| compound | system | functional | remark | nuclear quadrupole coupling constant of ⁵⁵Mn [MHz] |
|---|---|---|---|---|
| wurtzite gallium mononitride | germanium–manganese complex (Ge_Ga–Mn_Ga), charge +1, spin 2, about C1 symmetry, nucleus: Mn with 4 N at 1.92 to 2.08 Å, part of the defect and with the most spin | PBEsol on HSE06 geometries | not checked against measurements | 81.1 |